Task: estimate the PET-OMAD-S (machine-learned potential) result for V3SnC in Cmcm.
Answer: incompressibility 154 GPa

Q: What does MACE-MPA-0 (machine-learned potential) give for monoclinic PbCdSn4S6 in P2/m, monoclinic?
A: The incompressibility is 54 GPa.

Q: What does SevenNet-0+D3(BJ) (machine-learned potential) give for monoclinic C5H13Cl3N2Cd in P21, monoclinic?
A: The incompressibility is 15 GPa.

Task: estimate the PET-OMat-S (machine-learned potential) result for tetragonal BaMg2Ni3 in P4/mmm, tetragonal.
Answer: incompressibility 55 GPa

Q: What does PET-OMat-S (machine-learned potential) give for orthorhombic Mn5Zn in Cmmm, orthorhombic?
A: The incompressibility is 66 GPa.

Q: What does GFN1-xTB (tight binding) give for rhombohedral Pb3CdSe4 in R-3m, rhombohedral?
A: The incompressibility is 73 GPa.

Q: What does DFT (PBEsol) give for hexagonal Zr2FeZn3 in P63/mmc, hexagonal?
A: The incompressibility is 125 GPa.

Task: estimate the DFT (r2SCAN) result for monoclinic Hf2PdSi2 in C2/m, monoclinic.
Answer: incompressibility 171 GPa

Task: estimate the PET-OMAD-S (machine-learned potential) result for TaGe in Fm-3m.
Answer: incompressibility 145 GPa

Q: What does PET-OMAD-S (machine-learned potential) give for orthorhombic In3B2As5 in Imm2, orthorhombic?
A: The incompressibility is 74 GPa.

Q: What does PET-MAD-S 1.6 (machine-learned potential) give for tetragonal Zr2GeP3 in P-4m2, tetragonal?
A: The incompressibility is 113 GPa.

Q: What does DFT (PBEsol) give for cubic Li3Mg in Fm-3m, cubic?
A: The incompressibility is 19 GPa.